Calculations on orthorhombic molybdenum(VI) dichloride dioxide (Pmc2$_1$, no. 26) with HISS+SOC yield a computed bandgap of 3.6 eV.
With MS0, we obtain for monoclinic Bi$_5$Sn$_2$Sr$_4$(100) (P2/m, no. 10) (film thickness 16.0 Å) an E$_{vac}$ − E$_F$ of 4.1 eV.
Calculations on tetragonal Ga$_3$Co$_4$Ge(110) (P4/mmm, no. 123) (film thickness 6.0 Å) with PBEsol+DMFT yield a largest persistent d-electron local moment in the paramagnet of 0.352 μB, a max. instantaneous d moment of 1.439 μB and a quasiparticle mass renormalization of 1.605.
With r2SCAN+rVV10, we obtain for rhombohedral NiPt$_3$O$_8$ (R$\bar{3}$m, no. 166) (remark: doubtful) a directionally averaged hole effective mass (harmonic mean) of 2.353 m0.
Calculations on monoclinic CsTeSe$_3$(001) (P2$_1$/c, no. 14) (film thickness 6.5 Å) with r2SCAN yield an ionization energy of 3.9 eV.
With HSE06, we obtain for a V$_{\mathrm{Br}}$[0] center (site 1 of 4) in orthorhombic technetium tribromide (Pmmn, no. 59) (32-atom cell, Br-rich growth conditions) (remark: doubtful: it includes the strain energy of another functional's geometry) a formation energy E$_f$ of 2.4 eV.
Calculations on the (11-20) surface of SrAu6Ge (R-3m) (6.9 Å film) with PBEsol yield an E$_{surf}$ of 0.8 J m-2.
Calculations on monoclinic Nb$_2$Ta$_2$Ti(100) (C2/m, no. 12) (film thickness 20.0 Å) with HISS yield a density of states N(E) averaged over approximately E$_F$ ± 0.2 eV of 1.014 states/eV per atom.